First-principles data

With r2SCAN+rVV10//rev-vdW-DF2, we obtain for the reaction CH2* → CH* + H* on Si-terminated C49-TiSi2(021) (axes a < c < b) (remark: the same calculation in rev-vdW-DF2 missed its lab check) an activation barrier from the adsorbed reactant of 0.84 eV.
With RPBE//rev-vdW-DF2, we obtain for the reaction Cu(iPr-amd)* + O* → Cu* + CH3CH(CH3)NC(CH3)(O)NCH(CH3)CH3* on Cu(111) (iPr-amd: N,N'-diisopropylacetamidinate) (remark: this method puts whole depositions too far uphill) a reaction energy (each species adsorbed separately) of 1.98 eV.
Calculations on an O atom (neighbours In at 2.10 Å (which has 5 O), Zn at 2.14 Å (4 O), In at 2.16 Å (5 O), In at 2.20 Å (6 O); 2.87 Å from the defect) at an O vacancy holding one H (charge +1; as H on metal; the missing O was bonded to 2 In and 2 Zn; nearest metals In at 2.1 Å, Zn at 2.2 Å, In at 2.5 Å, Zn at 2.7 Å and Zn at 2.7 Å) in amorphous In-Zn oxide (In:Zn = 1:3) with HSE06 ΔSCF on r2SCAN geometries (remark: not checked against measurements; a learned potential made the glass; without the cell's charged background, about 0.2 eV higher per unit of positive charge) yield a core-level O 1s binding-energy shift (relative to its element's mean in the defect-free film) of 0.21 eV.
With ωB97M-V//r2SCAN+rVV10, we obtain for the reaction ZrCl3* + F* + HCl(g) → ZrCl4* + HF(g) at a top Zr atom (originally bonded to already come out onto the surface, 6.4 Å from its site, and has 6 F) on m-ZrO2(-111) fluorinated to 18.0 F per nm² (in a rebuilt form of the surface, 1.33 nm² cell) (remark: not checked against measurements; a state may be metastable; the surface has many rebuilt forms, and lower ones may exist; the surface is metastable, as it has a lower form) a reaction energy of the ligand's uptake of 0.48 eV.
Calculations on CH2CCH2* + O* → CH2CCH* + OH* on Mo(111) with harmonic transition-state theory on rev-vdW-DF2 (remark: this method missed its lab check on barriers) yield a log10 of the forward rate constant in s⁻¹ (200 °C, per site at unit coverages) of 3.0, a log10 of the forward rate constant in s⁻¹ (300 °C, per site at unit coverages) of 4.8, a log10 of the forward rate constant in s⁻¹ (400 °C, per site at unit coverages) of 6.0 and a log10 of the backward rate constant in s⁻¹ (300 °C, per site at unit coverages) of 2.9.
Calculations on a Ga atom (neighbours O at 1.84, 1.86, 1.86 and 1.86 Å; nearest metal Ga at 3.08 Å; 4.13 Å from the defect) at an O vacancy holding one H (charge 0; as H on metal; the missing O was bonded to 3 Ga; nearest metals Ga at 1.7 Å, Ga at 1.9 Å, Ga at 2.1 Å, Ga at 2.8 Å and Ga at 3.1 Å) in amorphous Ga2O3 with r²SCAN (remark: not checked against measurements; a learned potential made the glass; this method's Ga and In couplings were 30 to 70% too small in two measured radicals; the isotropic part lacks core polarization; this form is never the stable one in HSE06) yield an isotropic ⁶⁹Ga hyperfine coupling of 247 MHz, a principal ⁶⁹Ga hyperfine value (smallest in size) of 241 MHz, a principal ⁶⁹Ga hyperfine value (middle in size) of 241 MHz and a principal ⁶⁹Ga hyperfine value (largest in size) of 259 MHz.
With r²SCAN, we obtain for an O atom (bonded to 1 In, 1 Ga and 1 Zn; 2.59 Å from the defect) at interstitial H (charge -1; as H on metal; nearest metals In at 1.9 Å, In at 2.1 Å, Ga at 3.1 Å, Ga at 3.1 Å and Zn at 3.4 Å) in a-InGaZnO4 (low density, 5.24 g/cc) (remark: such values missed their lab check; a learned potential made the glass; usually not the lowest form at this charge) a quadrupole coupling C_Q of ¹⁷O of 5.30 MHz and a field-gradient asymmetry η of 0.25.
Calculations on the C_O–Mo_In complex in bixbyite In2O3 (charge +1, C1 symmetry) with r²SCAN yield a bond length C-Mo (at the defect) of 1.778 Å and a net spin moment of 0 μB.